DFT results

When Mg₃Pd₄Al [I4/mmm, tetragonal] is calculated with PET-MAD-S 1.6 (machine-learned potential), the ΔHf is -0.79 eV per atom. When Sm₆O₆TeS₂ [P-31m, trigonal] is calculated with GGA-PBEsol, the ΔHf is -2.79 eV per atom. When Sr₂Au₃AlPb₄ [P-4m2, tetragonal] is calculated with GGA-PBEsol, the ΔHf is -0.34 eV per atom. When Pt₅SSe₈Te [P3m1, trigonal] is calculated with r2SCAN+D3(BJ), the ΔHf is -0.43 eV per atom. When Ba3NaTa4Ir4 [I4mm] is calculated with PET-MAD-S 1.6 (machine-learned potential), the ΔHf is -0.35 eV per atom. When Pb3P2O8 [C2/m] is calculated with MACE-MPA-0 (machine-learned potential) (remark: doubtful: it includes the strain energy of another functional's geometry), the ΔHf is -2.02 eV per atom. Experimentally, Pb3P2O8 (C2/c) has a formation enthalpy of -2594 kJ/mol (298.15 K). When GaAl₄PAs₄ [Imm2, orthorhombic] is calculated with r²SCAN, the ΔHf is -0.62 eV per atom. We ran DFT-LDA on Ti₂CoNi₂Si₄ [P-3m1, trigonal] and found that its ΔHf is -0.64 eV per atom. We ran HSE on CoRhAs₂ [Pmn2₁, orthorhombic] and found that its ΔHf is -0.36 eV per atom. When SrPbW2Se8 [I-4] is calculated with HSE, the ΔHf is -0.52 eV per atom. We ran PET-OMat-S (machine-learned potential) on Na₂LiNiH₆ [Fm-3m, cubic] and found that its ΔHf is -0.21 eV per atom. We ran rev-vdW-DF2 on YPt₂B₂C (yttrium platinum borocarbide) [I4/mmm, tetragonal] (remark: doubtful: it includes the strain energy of another functional's geometry) and found that its ΔHf is -0.65 eV per atom. When Mn₂CoAl₃ [P4/mmm, tetragonal] is calculated with PET-OMat-S (machine-learned potential), the ΔHf is -0.39 eV per atom. When Cu2MnSiS3Se [Cm] is calculated with MACE-MPA-0 (machine-learned potential), the ΔHf is -0.49 eV per atom. We ran r²SCAN on KNdSe₂ [R-3m, rhombohedral] (remark: not the ground state; doubtful: the cell isn't fully relaxed) and found that its ΔHf is -2.07 eV per atom. We ran MACE-MPA-0 (machine-learned potential) on Ga₇N₃As₄ [R3m, rhombohedral] and found that its ΔHf is -0.13 eV per atom.